{"formula": "gas-phase dissociative electron attachment e⁻ + SiH(OMe) → Si(OMe) + H⁻", "xc": "ωB97M-V//ωB97X-D3(BJ)", "remark": "not checked against measurements", "thermochemical threshold at 0 K [eV]": 2.46}
{"formula": "thermal ALD recipe for TaSi2 that doses Ta((CH3)3CN)(N(CH3)2)3 and then SiH3Cl onto the Si-terminated TaSi2(10-12) substrate", "case": "doses: 10 Pa for 2 s then 100 Pa for 10 s, with 5 s purges", "xc": "a mean-field microkinetic model on r2SCAN+rVV10//rev-vdW-DF2 (worse than guessing on published processes)", "remark": "this model missed its lab check; growth from the precursor alone may be false; the model has no sink for the precursor's carbon, so any that stays limits growth; some by-products' volatility is assumed; saturation is unsure, as dense layers rebuild the surface; no growth of TaSi2, with solid Si3N4 favoured; that may be false, as this functional puts deposition too far uphill", "net per-cycle Si growth at 100 °C [atoms/nm²]": 0.00, "net per-cycle Ta growth at 100 °C [atoms/nm²]": 0.00, "net per-cycle Si growth at 200 °C [atoms/nm²]": 0.00, "net per-cycle Ta growth at 200 °C [atoms/nm²]": 0.00}